According to r²SCAN+rVV10, an O atom (in C9H10O3Ru; bonded to C, and to Ru of the surface) of reacted tricarbonyl(2,3-dimethylbutadiene)ruthenium (split into C8H10O2Ru (on Ru) and CO (on Ru)) on clean Ru(0001) (adsorption density 0.99 nm⁻²) (remark: other products may be lower) has a d_O-C of 1.26 Å, an adsorbate–surface O–Ru bond length of 2.17 Å and a height h above the top non-H atom of the adsorbate-free slab of 2.1 Å. At the r²SCAN+rVV10 level, an O atom (in C13H17HfO4; bonded to C and Hf; accepting an H bond from O) of the adsorbed product of the step O-Hf(MeCp)2(OMe)* + O3 → O-Hf(MeCp)(OMe)(MeCpO3)* (earlier: Hf(MeCp)2Me(OMe) binds at O-H and loses Me as CH4) on α-cristobalite SiO2(101) with 4.9 single silanols per nm² (coverage 0.61 per nm²) (remark: the product may have lower forms) shows a d_O-C of 1.43 Å, a d_O-Hf of 2.00 Å, a H-bond distance as acceptor, measured to the H on the donor O of 1.69 Å and a height h above the top non-H atom of the adsorbate-free slab of 1.7 Å. According to r²SCAN+rVV10, an O atom (bonded to C, and to Hf of the surface) of intact adsorbed acetylacetone (enol) on F-terminated m-HfO₂(1̄11) (18.3 F nm⁻²) (adsorption density 0.76 nm⁻²) (remark: the surface is metastable, as it has a lower form; a bond of the surface opens) has a d_O-C of 1.29 Å, an adsorbate–surface O–Hf bond length of 1.98 Å and a height h above the top non-H atom of the adsorbate-free slab of 1.1 Å.